- galena (PbS), Sb_S center, x_Sb = 12.5%: HSE06 calculated E_gap (HOMO-LUMO) 0.000 eV
- HfNbN (space group P4/nmm): HSE06 calculated energy band gap 0.00 eV
- CdZn3Se2Te2 (space group Amm2, #38): r2SCAN+SOC enthalpy of formation -0.65 eV atom⁻¹
- ScZrRh2 (space group Fm-3m, #225), (110) slab, film thickness 4.6 Å: HSE06 electronic density of states near the Fermi level (within about 0.2 eV) 0.558 states/eV per atom